Compound  Symmetry  System  Theory  Remark  Result
gaseous Hf(EtCp)(NMe2)⁺  -  doublet, rearranged, cation of: (dimethylamido)(ethylcyclopentadienyl)hafnium  ωB97X-D3(BJ)  -  zero-point energy 6.098 eV
single gas-phase pair of neutral N and Ca atoms  -  lowest-energy electronic solution found, vs. two non-interacting atoms  scalar-relativistic CCSD(T)  not checked against measurements; less sure, as one determinant describes the pair poorly  interaction energy (0.9 Å apart) 41.00 eV
wurtzite AlN with B on 16.7% of the cation sites and Gd on 16.7% of the cation sites  -  stress-free, one quasi-random Al32B8Gd8N48 cell  hybrid DFT (HSE06)  -  longitudinal sound speed along c at open circuit 8.22 km/s
amorphous In-Ga-Zn-O (In:Ga:Zn = 10:1:1)  -  O atom (bonded to 4 In; 2.96 Å from the defect) at an O vacancy holding one H (charge -1; as H on metal; the missing O was bonded to 4 In; nearest metals In at 2.2 Å, In at 2.2 Å, In at 2.2 Å, In at 2.3 Å and In at 3.6 Å)  DFT (r2SCAN)  not checked against measurements; a learned potential made the glass; it may ionize in a larger cell; metals trap two of the electrons, and in HSE06 such forms are almost never as stable as charge +1; without the cell's charged background, about 0.2 eV higher per unit of positive charge; with the core hole its sign may differ  initial-state O 1s binding-energy shift (relative to its element's mean in the defect-free film) -0.19 eV; initial-state O 1s binding-energy shift (relative to the same atom without the defect) -0.15 eV
SiGe (F-43m) with P on 1.56% of the Si sites (3.7×10²⁰ cm⁻³)  -  ordered alloy, periodic array of neutral dopants, at the undoped r2SCAN lattice, no spin-orbit coupling  HSE06 on r2SCAN geometries  not checked against measurements  number of free electrons per dopant 1; computed band gap of the undoped host 1.092 eV
SiH2(NHtBu)2 adsorbed on amorphous Al2O3 with 7.2 OH per nm²  -  molecularly adsorbed at 0.45 per nm²  RPBE-D3//r2SCAN+rVV10  not checked against measurements; one small patch, and a learned potential made the glass; the surface is metastable, as it has a lower form  adsorption energy (negative if bound) -1.23 eV
a-Si:H (10% H, H12Si108 cell)  -  reaction Si-H + HF → Si-F + H2 of one molecule with one Si-H bond, at one 1.5 Å bond picked for a low product, with the attacked Si bonded to 1 H and 3 Si, and the leaving H to 1 Si  transition-state theory on r2SCAN+rVV10  not checked against measurements; a learned potential made the glass; some cells of the glass have a lower form; may be several orders of magnitude too high; no tunnelling or back reaction  log10 of the rate per bond in s⁻¹ (in equilibrium with the gas at 1 bar, 25 °C) -11.4
amorphous In-Ga-Zn-O (In:Ga:Zn = 4:2:3)  -  O atom (bonded to 2 In and 1 Ga; 3.11 Å from the defect) at an O vacancy holding two H (charge +2; as one H on metal and a hydroxyl; the missing O was bonded to 2 In and 2 Ga; nearest metals Ga at 1.8 Å, Ga at 2.2 Å, In at 2.4 Å, In at 2.5 Å and Zn at 3.5 Å)  DFT (r2SCAN)  not checked against measurements; a learned potential made the glass; without the cell's charged background, about 0.2 eV higher per unit of positive charge; with the core hole its sign may differ  initial-state O 1s binding-energy shift (relative to its element's mean in the defect-free film) 0.26 eV; initial-state O 1s binding-energy shift (relative to the same atom without the defect) -0.04 eV
the reaction MoF5* → MoF4* + F* on Mo(110) precovered with 23.2 B per nm²  -  1.12 nm² cell  harmonic transition-state theory on RPBE//rev-vdW-DF2  an adsorbed state may be short-lived; a ligand has nearly left the adsorbed molecule; the saddle has no imaginary mode on a rigid slab  log10 of the backward rate constant in s⁻¹ (300 °C, per site at unit coverages) 0.0
V_N near the Si3N4/Si(001) interface  -  within a-Si3N4, 2.4 Å beyond interface 1, first shell of 3 Si  DFT (r2SCAN)  one site in one model; includes a wider rearrangement of the stack; not converged with the cell's size; the same calculation in HSE06 missed its lab check  effective correlation energy U (charge 0) -1.32 eV
native oxide of tungsten, modeled as amorphous WO3 with 4.1 OH per nm²  -  reaction O-H* + MoO2Cl2 → O-MoO2Cl* + HCl at a full inhibitor layer of acetic acid (bound by AcOH + OH* → C2H3O2* + H2O; 3.4 per nm²), supercell area 1.46 nm², p_gas = 10 Pa  transition-state theory on optB88-vdW//r2SCAN+rVV10  not checked against measurements; an unconfirmed saddle; one patch of a glass that a learned potential made; with estimated vibrations  log10 of the net rate per site in s⁻¹, ignoring competing reactions (250 °C) -6.0; log10 of the net rate per site in s⁻¹, ignoring competing reactions (400 °C) -4.8; log10 of the net rate per site in s⁻¹, ignoring competing reactions (550 °C) -4.1
amorphous Si3N4 surface with 4.3 NH2 nm⁻² and 4.3 NH nm⁻²  -  reaction [C2H3O2]* + Hf(NO3)4 → NO3* + [C2H3O2]Hf(NO3)3 at a full inhibitor layer of acetic acid (bound by AcOH + NH2* → C2H3O2* + NH3; 4.3 per nm²), cell footprint 1.16 nm²  r2SCAN+rVV10  not checked against measurements; its edge-sharing tetrahedra may be unusually reactive; one patch of a glass that a learned potential made; the slab has a lower form  reaction energy (from the separated reactants to the separated products) 0.93 eV
gas-phase dissociation CuMe2 → CuMe + CH3  -  -  r2SCAN-D4//ωB97X-D3(BJ)  not checked against measurements; the double hybrid and the other functionals disagree  bond dissociation energy at 0 K 1.41 eV
lutetium ruthenium boride (LuRuB2)  Pnma, #62  r2SCAN-relaxed structure, b < a < c  LAK + Boltzmann transport with a constant mean free path  the same calculation in r2SCAN missed its lab check  apparent carrier density from the size of the mean Hall coefficient at 295 K 1.39 ×10²² cm⁻³; Hall mobility at 295 K per nm of mean free path 2.02 cm²/(V s)
the gas-phase reaction BH2(NHMe) → BH2 + NHMe  -  -  ωB97M-V//PBE0-D3(BJ)  not checked against measurements  bond dissociation enthalpy at 298 K 579.3 kJ/mol; Gibbs energy of reaction at 298 K and 1 bar 528 kJ/mol; Gibbs energy of reaction at 500 K and 1 bar 493 kJ/mol; Gibbs energy of reaction at 700 K and 1 bar 458 kJ/mol
the gas-phase insertion RhCl3 + SiCl2 → Rh(SiCl3)Cl2  -  -  ωB97M-V//ωB97X-D3(BJ)  this method missed its lab check on transition metals' reaction enthalpies; a ground state's spin is unsure  reaction enthalpy at 298 K -314.6 kJ/mol; Gibbs energy of reaction at 100 °C and 1 bar -248.8 kJ/mol; Gibbs energy of reaction at 200 °C and 1 bar -230.4 kJ/mol; Gibbs energy of reaction at 300 °C and 1 bar -212.2 kJ/mol; Gibbs energy of reaction at 400 °C and 1 bar -194.0 kJ/mol
SiH2Cl(a) → SiH2(a) + Cl(a) on the Si-terminated (111) face of CoSi2  -  -  RPBE//rev-vdW-DF2  not checked against measurements  reaction energy (each species adsorbed separately) 0.12 eV
hydrogen-terminated Ge(001)-2×1 surface  -  reaction GeH4(g) + H* → GeH3* + H2(g) (exchange with a surface group; the molecule's Ge atom gives one of its own H atoms to the leaving group, and takes the surface's) at a surface Ge atom, cell cross-section 2.56 nm² parallel to the surface  transition-state theory on HSE06-D3(BJ)//r2SCAN+rVV10  not checked against measurements; a lower path may exist  log10 of the rate of crossing the barrier in s⁻¹ (from the gas at 1 Torr, per free site, 300 °C) -11.3; log10 of the rate of crossing the barrier in s⁻¹ (from the gas at 1 Torr, per free site, 400 °C) -8.9; log10 of the rate of crossing the barrier in s⁻¹ (from the gas at 1 Torr, per free site, 500 °C) -7.1; log10 of the rate constant of crossing the barrier in s⁻¹ (from the adsorbed state, 300 °C) -4.6; log10 of the rate constant of crossing the barrier in s⁻¹ (from the adsorbed state, 400 °C) -1.9; log10 of the rate constant of crossing the barrier in s⁻¹ (from the adsorbed state, 500 °C) 0.1
the gas-phase dissociative ionization e⁻ + TaCl2 → TaCl⁺ + Cl + 2 e⁻  -  -  B2GP-PLYP-D3(BJ)//ωB97X-D3(BJ)  not checked against measurements; a ground state's spin is unsure  thermochemical threshold energy at 0 K 12.57 eV
MnP-type NiSi(010) with a thin melt-quenched Ta overlayer  -  26×10¹⁴ atoms/cm² in the layer, 2-sample average, 114 Å² lateral cell  LAK + Boltzmann transport  the same calculation in r2SCAN missed its lab check on pure metals; a learned potential made the layer; so thin a layer can crystallize, which makes the result depend on the cell  diffuseness 1 - p of electron scattering (share of drift momentum lost, 0 if specular) 0.840; added resistivity times thickness per surface of a thick film (averaged over current directions) 18.27 μΩ cm nm; added resistivity times thickness per surface of a thick film (current along [100]) 14.03 μΩ cm nm; added resistivity times thickness per surface of a thick film (current along [001]) 22.52 μΩ cm nm
zinc-blende Si0.5Ge0.5  -  vacancy–P complex (V_Si–P_Si), an ordered alloy, charge 0, spin 1/2, about C1 symmetry, nucleus: Si with 4 Ge at 2.40 to 2.41 Å, 2.4 Å from the atom with the most spin  PBEsol on HSE06 geometries  the ground state is unsure; the isotropic part lacks core polarization  isotropic ²⁹Si hyperfine coupling a -9.75 MHz; axial ²⁹Si hyperfine coupling b (A∥ = a + 2b) -3.97 MHz
gas-phase dissociation RuCpH → RuCp + H  -  -  r2SCAN-D4//ωB97X-D3(BJ)  not checked against measurements  bond dissociation energy at 0 K 3.25 eV
amorphous oxide of Ga and Zn in the atomic ratio 1:1  -  O atom (bonded to 1 Ga and 2 Zn; 3.45 Å from the defect) at an O vacancy holding one H (charge +1; as H on metal; the missing O was bonded to 2 Ga and 2 Zn; nearest metals Ga at 1.8 Å, Zn at 2.0 Å, Ga at 2.5 Å, Zn at 2.7 Å and Zn at 2.9 Å)  LAK on r2SCAN geometries  such values missed their lab check; a learned potential made the glass  quadrupole coupling C_Q of ¹⁷O 4.49 MHz
cation-anion co-doped m-HfO2 (P21/c), La on 12.5% of cation sites, F on 6.25% of anion sites  -  stress-free, Hf28La4O60F4 SQS supercell, one configuration  r2SCAN+rVV10  -  monoclinic angle 98.7 degrees; volume per cation site 36.04 Å³
gaseous PCl5  -  name: phosphorus pentachloride  ωB97M-V//ωB97X-D3(BJ)  -  Cl 3p share of the orbital emptied by vertical ionization 100 %; root-mean-square radius of the orbital emptied by vertical ionization 2.3 Å
gold  Fm-3m, #225  -  DFT (r2SCAN)  not checked against measurements  bulk ballistic conductance per area at 300 K (along [1-21]) 0.865 ×10¹⁵ S/m²
tungsten  Im-3m, #229  Br–vacancy complex  DFT (r2SCAN)  not checked against measurements; the small cell strains the interstitial, raising its energy  log10 of the vacancies per host atom needed to trap half of the Br (100 °C) -136.6; log10 of the vacancies per host atom needed to trap half of the Br (400 °C) -76.0; log10 of the vacancies per host atom needed to trap half of the Br (800 °C) -47.9
zinc blende Al0.67Sc0.33N with Ga on 8.33% of the cation sites  -  stress-free, one quasi-random Al28Sc16Ga4N48 cell  HSE06 on r2SCAN+rVV10 geometries  not checked against measurements  highest filled level relative to the wurtzite phase's (aligned at the anions) -0.16 eV; lowest empty level relative to the wurtzite phase's (aligned at the anions) -0.67 eV
single gas-phase pair of neutral Cl and Fe atoms  -  lowest-energy electronic solution found, vs. two non-interacting atoms  scalar-relativistic LDA  not checked against measurements  interaction energy (1.8 Å apart) -4.058 eV
reaction RuO(PhEt)* → Ru(PhEt)* + O* on Ru(10-11)  -  PhEt: ethylbenzene  optB88-vdW//rev-vdW-DF2  the same calculation in rev-vdW-DF2 missed its lab check  activation barrier from the adsorbed reactant 0.21 eV
clean NiSi(010) (Pnma setting, b the shortest axis)  -  F atom (bonded to Si of the surface) of reacted MoF6 (split into F4Mo (on Ni and Si) and 2 × F (on Si)), adsorption density 0.89 nm⁻²  r2SCAN on r2SCAN+rVV10 geometries  the thin slab distorts; the surface is metastable, as it has a lower form; other products may be lower  Bader charge of F (ground state) -0.85 e; Bader charge of F (with the core hole, counting its charge) -0.07 e; adsorbate's gain of Bader electrons with the core hole (which overstates the charge transfer) 0.34
Sb-substituted AlN in the zinc blende structure, with a Sb cation site fraction of 16.7%  -  stress-free, Al40Sb8N48 SQS supercell, one configuration  r2SCAN+rVV10  the same calculation in HSE06 missed its lab check  computed band gap (counting any defect levels) 0.92 eV